Q: What does PBE against the same mixture give for NbYSi (No. 129) (compare: mixture)?
A: The PBE energy relative to the mixture of competing phases is -21 meV atom⁻¹.

Q: What does PBE against the same mixture give for Zr3YN5 (No. 8) (compare: mixture)?
A: The PBE energy relative to the mixture of competing phases is 38 meV atom⁻¹.

Q: What does PBE against the same mixture give for AcAlO3 (Pm-3m) (compare: mixture)?
A: The PBE energy relative to the mixture of competing phases is -70 meV atom⁻¹.